r2SCAN+D3(BJ) gives the (100) surface of CaY2O2 (I4/mmm) (7.8 Å film) a specific surface energy of 0.9 J m⁻².

hybrid DFT (HSE06) gives the (100) surface of Ca2CdAsSb (Cmc2_1) (6.6 Å film) a computed bandgap of 0.8 eV.

DFT (PBEsol) predicts that Sc6Se5S (C2/m) has a density of electronic states g(E) within roughly 0.4 eV on either side of the Fermi level of 0.391 states/eV per atom.

DFT (PBEsol) gives the (11-20) surface of La2PTe (R3m) (12.7 Å film) a computed bandgap of 0.0 eV.